Computed values

r2SCAN+rVV10//rev-vdW-DF2 gives SiBr4(ads) → SiBr3(ads) + Br(ads) on the Mo(321) surface (remark: the same calculation in rev-vdW-DF2 missed its lab check; it probably has a faster way to split; no saddle, as the path falls straight to the products; a reactant or product has no intact minimum) a highest energy on the proposed pathway, relative to the vapour-phase reactant of -2.61 eV.

RPBE//rev-vdW-DF2 gives the IrH(PF3)4* fragmentation step giving IrH(PF3)3* + PF3* on an Ir(111) slab (remark: no saddle, as the path falls straight to the products; further bonds break past the saddle) a highest energy on the proposed pathway, relative to the vapour-phase reactant of 1.49 eV.

RPBE//rev-vdW-DF2 gives SiHF3(ads) → SiF3(ads) + H(ads) on the Ru(0001) surface (remark: it probably has a faster way to split; no saddle was found on the path; the top lies below the separated reactants or products) a highest energy on the proposed pathway, relative to the vapour-phase reactant of 0.05 eV.